Within optB88-vdW//rev-vdW-DF2, the reaction Al(CH3CH(CH2)CH3)3* → Al(CH3CH(CH2)CH3)2* + CH3CH(CH2)CH3* on Al/Ni-terminated NiAl(110) precovered with 2.4 Me-amd per nm² (1.64 nm² cell, Me-amd: N,N'-dimethylacetamidinate) (remark: the same calculation in rev-vdW-DF2 missed its lab check on clean surfaces' barriers; the layer rearranges into a higher form than its reference, and a lower one may exist; any barrier to entering the layer is left out) is found to have an apparent activation barrier, referenced to the gas-phase reactant of -0.23 eV. the reaction Ni(CH2CHCH2)(Cp)* → Ni(CH2CHCH2)* + (Cp)* on Si-terminated NiSi2(111) precovered with 5.2 I per nm² (surface cell area 1.15 nm²) was studied in r2SCAN+rVV10//rev-vdW-DF2 (remark: the same calculation in rev-vdW-DF2 missed its lab check on clean surfaces' barriers; any barrier to entering the layer is left out; DFT didn't follow the whole path), where its apparent activation barrier, referenced to the gas-phase reactant equals -0.22 eV.